Computed values

compound	symmetry	theory	remark	result
Cs2AgGaCl6	Fm-3m	HSE06	-	theoretical direct band gap 2.376 eV
K4H4TeS3	P1, no. 1	MACE-MPA-0+D3(BJ) (machine-learned potential)	doubtful	volume per atom 23.3 A^3/atom